PBE+D3(BJ) gives gallium selenide (#225) a density ρ of 6.114 g/cm^3, an average nearest-neighbor distance ⟨d_NN⟩ of 2.723 Å, a unit cell dimension a of 5.446 Å and a minimum nearest-neighbour distance for Ga of 2.723 Å. In experiments on GaSe (hexagonal, P63/mmc), the density is 5.03 g/cm³.
PBE predicts that Li6Pb5Al (#156) has a density ρ of 6.805 g/cm^3, an average nearest-neighbor distance ⟨d_NN⟩ of 3.010 Å, a unit cell dimension a of 4.923 Å, a unit cell dimension c of 12.84 Å and a d_avg (Pb site to first-shell neighbours) of 3.237 Å.